Computed values

Crystal & Symmetry & Method & Result \\
\hline
EuAgBi intermetallic & P6_3/mmc & r²SCAN+rVV10 & μ_0M_s 0.98 T; Fermi-level spin polarization 96 % \\
potassium cobalt iridium chloride KCoIrCl6 & C2 & r²SCAN+U+rVV10 & μ_0M_s 0.15 T \\
Tl2CeU2S6 & C2/m & r²SCAN+rVV10 & μ_0M_s 0.22 T; Fermi-level spin polarization 100 % \\
Lu3U2O10 & C2/m & r²SCAN+U & μ_0M_s 0.064 T \\
Ti2CrRu intermetallic & P4/mmm & r2SCAN meta-GGA & μ_0M_s 0.34 T; Fermi-level spin polarization -79 % \\
ZrNbMn2 intermetallic & P4/mmm & r2SCAN meta-GGA & μ_0M_s 0.66 T; Fermi-level spin polarization -27 % \\
cadmium protactinium plutonium oxide CdPaPuO6 & P4_2nm & r²SCAN+U & μ_0M_s 0.26 T \\
Fe2Zn & I41/amd & r2SCAN meta-GGA & μ_0M_s 1.65 T; Fermi-level spin polarization -37 % \\
Cs3Sr2CeSe6 & C2/m & r²SCAN+rVV10 & μ_0M_s 0.026 T; Fermi-level spin polarization -57 % \\
barium silver phosphide Ba4AgP & P4/mmm & r2SCAN meta-GGA & μ_0M_s 0.001 T \\
silver gallium sulfide AgGa4S7 & Pmn2_1 & r²SCAN+rVV10 & μ_0M_s 0.040 T \\
RbMnTc2O8 & P-3 & r2SCAN meta-GGA & μ_0M_s 0.23 T; Fermi-level spin polarization -100 % \\